Calculated properties

Formula; Symmetry; Functional; ΔH_f [eV/atom]
Mg₄NiSb; No. 64; r2SCAN; -0.16
BiSb₃Te₆; No. 11; r2SCAN+rVV10; -0.13